Computed values

Task: estimate the optB86b-vdW result for a bilayer of SnSSe (Se-Sn-S from the bottom) on PtSe2 in AbC CaB stacking (sites lettered from the bottom, anions in capitals, strained to a common lattice) (remark: not checked against measurements; sensitive to the choice of valence shells).
Answer: energy difference ΔE from the AbC AbC configuration 101.49 meV per unit cell and interlayer gap Δz between the interfacial atomic planes 3.700 Å

Task: estimate the RPBE//rev-vdW-DF2 result for the reaction AlCl₃* → AlCl₂* + Cl* on Al/Ni-terminated NiAl(110) with 2.4 dmap (1-dimethylamino-2-propoxide) per nm² preadsorbed (1.64 nm² cell, dmap: 1-dimethylamino-2-propoxide) (remark: the layer has a lower arrangement that the search missed; the saddle has no imaginary mode on a rigid slab; the layer rearranges into a higher form than its reference, and a lower one may exist).
Answer: activation barrier relative to the adsorbed reactant 0.09 eV

Task: estimate the r2SCAN on r2SCAN+rVV10 geometries result for a surface Ta atom (bonded to H and 10 Ta; level with the adsorbate-free surface's top heavy atom; one of 4 alike) beside reacted H2S (split into S (on Ta) and 2 × H (on Ta)) on Ta(110) (clean surface) (adsorption density 0.81 nm⁻²) (remark: other products may be lower).
Answer: Q_Bader of Ta (ground state) 0.10 e, Bader charge of Ta with the core hole (hole charge included) -0.60 e and max–min spread in initial-state Ta 4f7/2 chemical shifts among like atoms 0.11 eV

Q: What does a mean-field microkinetic model on r2SCAN+rVV10//rev-vdW-DF2 (worse than guessing on published processes) give for thermal atomic layer deposition of Ni on Ni(111) from Ni(CH₂CHCH₂)₂ and H₂O₂, with Ni(CH₂CHCH₂)₂ dosed first (doses: 10 Pa for 2 s then 100 Pa for 10 s, with 5 s purges) (remark: this model missed its lab check; the model has no sink for the precursor's carbon, so any that stays limits growth; no sign that the precursor is stable)?
A: The maximum deposition temperature within the ALD window, scanned from 50 to 400 °C is 325 °C.

Task: estimate the binary-encounter-Bethe (BEB) theory on G0W0 levels//ωB97X-D3(BJ) result for gaseous Si(NMe2)(OMe) (name: (dimethylamido)(methoxo)silicon) (remark: not checked against measurements).
Answer: Maxwell-averaged electron ionisation rate coefficient ⟨σv⟩ at Te = 2 eV 5.9e-16 m³/s, Maxwell-averaged electron ionisation rate coefficient ⟨σv⟩ at Te = 3 eV 4.1e-15 m³/s, Maxwell-averaged electron ionisation rate coefficient ⟨σv⟩ at Te = 5 eV 2.4e-14 m³/s and Maxwell-averaged electron ionisation rate coefficient ⟨σv⟩ at Te = 10 eV 1.2e-13 m³/s

Q: What does DFT-r2SCAN give for an O atom (bonded to 3 In and 1 Ga; 3.33 Å from the defect) at an O vacancy with one H 3.2 Å away (charge -1; as H on metal; the missing O was bonded to 3 In and 1 Ga; the metals nearest to the vacant site are Ga at 1.7 Å, In at 1.8 Å, In at 2.5 Å, Ga at 3.6 Å and Ga at 3.7 Å) in a-InGaO (In:Ga = 1:1) (remark: such values missed their lab check; a learned potential made the glass; metals trap two of the electrons, and in HSE06 such forms are almost never as stable as charge +1)?
A: The electric quadrupole coupling constant C_Q of the O-17 nucleus is -1.37 MHz and the quadrupolar asymmetry parameter ηQ is 0.85.

Q: What does r2SCAN+rVV10 give for the etch step (*Ge)(*GeH)2Ge(CH3) + HCl(g) → (*Ge)(*GeH)GeCl(CH3) + *GeH2 (HCl breaking the Ge-Ge chain bond) on Ge(110), with one H on each top Ge atom (1.36 nm² cell) (remark: its k-points omit Γ, so the gap may be too wide)?
A: The energy of the highest occupied state of the initial slab, referenced to vacuum is -4.87 eV and the energy of the lowest unoccupied state of the initial slab, referenced to vacuum is -2.74 eV.

Task: estimate the r2SCAN on r2SCAN+rVV10 geometries result for a surface Hf atom (bonded to 5 O, and to S of the adsorbate; 1.6 Å below the adsorbate-free surface's top heavy atom) beside adsorbed atomic S on (1̄11)-oriented monoclinic HfO₂ after surface hydroxylation (2.3 × 10¹⁴ terminal and 2.3 × 10¹⁴ bridging OH groups/cm²) (adsorption density 0.76 nm⁻²) (remark: a bond of the surface opens).
Answer: Q_Bader of Hf (ground state) 2.60 e and Bader charge of Hf with the core hole (hole charge included) 2.71 e

Q: What does LAK on r2SCAN geometries give for cubic SrTiO₃ (Pm-3m) containing 6.2×10²⁰ cm⁻³ substitutional Ta on Ti sites (3.7% site fraction) (non-SOC calculation, ordered array of neutral impurities, host at its undoped r2SCAN lattice constants) (remark: not checked against measurements; forms that distort the whole host were lower)?
A: The εF − εc for the undoped host with a jellium background at matched electron concentration is 0.109 eV.

Task: estimate the HSE06 on r2SCAN geometries result for a Ga atom (neighbours O at 1.83, 1.84, 1.88 and 1.89 Å; nearest metal Zn at 2.89 Å; 4.05 Å from the defect) at an O vacancy holding one H (charge 0; as H on metal; the missing O was bonded to 1 In and 2 Ga; nearest metals Ga at 1.7 Å, In at 2.2 Å, Ga at 2.8 Å, Ga at 2.8 Å and Ga at 3.3 Å) in In-Ga-Zn oxide (amorphous, 1:3:2 metal atomic ratio) (remark: not checked against measurements; a learned potential made the glass; this method's Ga and In couplings were 30 to 70% too small in two measured radicals; the isotropic part lacks core polarization; this form is never the stable one in HSE06).
Answer: isotropic ⁶⁹Ga hyperfine interaction A_iso 68.8 MHz, principal hyperfine parameter Aii(⁶⁹Ga), smallest by absolute value 65.2 MHz, ⁶⁹Ga hyperfine coupling Ayy (intermediate-magnitude principal value) 65.7 MHz and ⁶⁹Ga HFC tensor principal value of greatest magnitude 75.6 MHz

Task: estimate the rev-vdW-DF2//r2SCAN+rVV10 result for the reaction N-AlMeCl* + NH2 → N-AlMe(NH2)* + Cl (ligand's substitution by a radical; following N-H* + AlMe2Cl → N-AlMeCl* + CH4; the grafted Al is bonded to one N and one NH2 of the surface) on AlN(101̄0) with every surface Al capped by one NH₂ and every surface N by one H (cell area 0.93 nm²) (remark: not checked against measurements; no other adsorption site was searched).
Answer: E_ads before reaction (negative = bound) -0.21 eV

Q: What does DFT-r2SCAN give for an O atom (neighbours Zn at 1.95 Å (which has 4 O), Zn at 1.99 Å (4 O), Zn at 2.06 Å (4 O), In at 2.22 Å (4 O); 2.88 Å from the defect) at an O vacancy with one H 3.9 Å away (charge 0; as H on metal; the missing O was bonded to 1 In and 3 Zn; the metals nearest to the vacant site are In at 1.9 Å, Zn at 1.9 Å, In at 2.4 Å, In at 2.6 Å and Zn at 3.2 Å) in amorphous In-Zn oxide (In:Zn = 1:2) (remark: not checked against measurements; a learned potential made the glass; it may ionize in a larger cell; this form is never the stable one in HSE06)?
A: The ¹⁷O Fermi contact term is -45.9 MHz, the smallest-magnitude principal component of the oxygen-17 hyperfine interaction is -36.4 MHz, the ¹⁷O hyperfine principal value (intermediate in magnitude) is -36.6 MHz and the principal value of A(¹⁷O) with the largest magnitude is -64.7 MHz.

Q: What does r2SCAN+rVV10 give for initially bare Si0.5Ge0.5(100), with buckled dimers (p(2×2)), after adsorbing 13.1 O per nm² (1.23 nm² cell) (remark: a rebuilt layer, which a real surface needn't reach; from a provisional projection; one random arrangement of the alloy)?
A: The back-bond strength as mean ICOHP before modification, Si–Ge bonds that stay intact at surface Si bonding to 2 added O is -5.12 eV and the bond-averaged ICOHP for intact back bonds from surface Si with 2 added O to neighboring Ge, after modification is -5.44 eV.

Q: What does PBE0-D3(BJ)/SMD//B3LYP-D4 give for the aqueous etch step in which HF and H₃O⁺ together break the Si-O bond of the Zr-silicate cluster SiF₃-OZr(OH)₃ (3 additional explicit water molecules, 1 M preassociated etchant, associative pathway) (remark: this method missed its lab check; the metal has fewer neighbors than in many solids, so may react far more easily than its film; the metal may hold too few waters; forms with a further bridge, which can be much lower, were left out)?
A: The Gibbs free energy of activation ΔG‡ at 25 °C for the greatest climb from the reactants or any previously reached minimum is 42.9 kJ/mol and the log10 of the reaction rate per bond in 1/s from the Eyring equation at 25 °C with the preassociated etchant complex at 1 M is 5.3.

Q: What does BEEF-vdW on rev-vdW-DF2 geometries give for an ordered monolayer of the carboxylic acid C7HF5O2 (R-COOH → RCOO* + H*, R = pentafluorophenyl, H* on a surface anion) on bare wurtzite ZnO(10-10) (remark: this kind of calculation missed its lab check)?
A: The packing density with the lowest energy per molecule among 2.39, 2.98 and 3.98 is 2.98 molecules/nm².

Q: What does LAK on r2SCAN geometries give for an In atom (with a share of the trapped electrons; neighbours O at 2.06, 2.24, 2.24 and 2.38 Å; nearest metal In at 3.19 Å; 3.72 Å from the defect) at interstitial H (charge -1; as a hydroxyl; nearest metals In at 2.6 Å, In at 2.7 Å, In at 2.7 Å, In at 2.8 Å and In at 2.9 Å) in am-In₂O₃ (remark: such values missed their lab check, which had only other elements; a learned potential made the glass; it may ionize in a larger cell; metals trap two of the electrons, and in HSE06 such forms are almost never as stable as charge +1; includes a lasting rearrangement of the glass)?
A: The ¹¹⁵In quadrupolar coupling constant C_Q is -304 MHz and the quadrupolar asymmetry parameter ηQ is 0.33.

Task: estimate the rev-vdW-DF2 result for a bilayer of SnSSe (S-Sn-Se from the bottom) in AbC CbA stacking (stacking listed bottom to top, anions in uppercase) (remark: not checked against measurements; sensitive to the choice of valence shells).
Answer: total energy minus that of the AbC AcB-stacked structure 87.62 meV per unit cell and interlayer gap Δz between the interfacial atomic planes 3.751 Å

Q: What does PBEsol on r2SCAN geometries give for Ca diffusing by the vacancy mechanism in Pd₂Si (P6̄2m, #189) (substitutional on the Pd site, paired with V_Pd) (remark: the same calculation in r2SCAN missed its lab check)?
A: The Ea for diffusion at constant cv is 1.12 eV.

Task: estimate the ωB97M-V/SMD//B3LYP-D4 result for the aqueous cleavage of the As-O bond of As(OH)2-OAs(OH)2 (a cluster model of the native oxide of a III-V compound of As) by OH⁻ (with 3 extra explicit water molecules and 1 M etchant, via an associative route) (remark: this method missed its lab check; the change with temperature is unreliable).
Answer: Gibbs free energy of activation ΔG‡ at 80 °C for the greatest climb from the reactants or any previously reached minimum 48.5 kJ/mol and log10 of the pseudo-first-order Eyring rate constant per bond in s⁻¹ at 80 °C and 1 mol/L etchant 5.7

Q: What does DFT-HSE06 give for Al on Hf's site next to W on Hf's site in HfZrO4 (Pc) (polar orthorhombic phase, Hf and Zr in alternate (001) planes, charge -1, spin 1, about C1 symmetry, nucleus: O with 1 W at 2.09 Å, 2 Zr at 2.14 to 2.29 Å and 1 Hf at 2.25 Å, 2.09 Å from the atom with the most spin) (remark: the sign means little, as η is near 1)?
A: The ¹⁷O nuclear quadrupole coupling e²Qq/h is 1.53 MHz and the electric field gradient asymmetry parameter is 0.93.

Q: What does r2SCAN+rVV10 on r2SCAN geometries give for one impact of a neutral 25 eV Ar atom on H-passivated Si(100) (2×1), one H per dimer atom, after 6.8 per nm² of H-to-F exchange (θ = 0°, impact point 0.1 Å from the uppermost Si atom, impact parameter 0.59 Å to an F at +1.5 Å and 0.10 Å to an Si at 0 Å relative to the top, Ts = 0 K, at the instant of maximum projectile force) (remark: not checked against measurements; one trajectory, not a mean)?
A: The E_pot relative to the resting slab plus the isolated projectile is 8.41 eV.

Task: estimate the ωB97M-V//ωB97X-D3(BJ) result for the gas-phase protolysis SiH(N(CH3)2)(NH2)2 + NH3 → Si(N(CH3)2)(NH2)3 + H2.
Answer: H(products) − H(reactants) at 298 K -60.0 kJ/mol, free enthalpy of reaction ΔrG at 100 °C and 1 bar -44.0 kJ/mol, free enthalpy of reaction ΔrG at 200 °C and 1 bar -40.3 kJ/mol, free enthalpy of reaction ΔrG at 300 °C and 1 bar -37.1 kJ/mol and free enthalpy of reaction ΔrG at 400 °C and 1 bar -34.2 kJ/mol

Task: estimate the HSE06 on r2SCAN geometries result for an O atom (bonded to 3 Ga; 2.48 Å from the defect) at an O vacancy holding two H (charge 0; as two H on metals; the missing O was bonded to 1 In and 2 Ga; nearest metals In at 1.9 Å, Ga at 2.0 Å, Ga at 2.5 Å, Ga at 3.2 Å and Ga at 3.6 Å) in amorphous In-Ga-Zn oxide (In:Ga:Zn = 2:3:1) (remark: such values missed their lab check; a learned potential made the glass; includes a lasting rearrangement of the glass).
Answer: electric quadrupole coupling constant C_Q of the O-17 nucleus 3.67 MHz

Q: What does HSE06 on r2SCAN geometries give for an O atom (bonded to 2 In and 1 Ga; 3.60 Å from the defect) at an O vacancy (charge 0; the missing O was bonded to 3 In; nearest metals In at 1.6 Å, In at 1.8 Å, In at 2.3 Å, Ga at 3.6 Å and In at 3.8 Å) in amorphous In-Ga oxide (In:Ga = 3:1) (remark: such values missed their lab check; a learned potential made the glass)?
A: The electric quadrupole coupling constant C_Q of the O-17 nucleus is 4.44 MHz.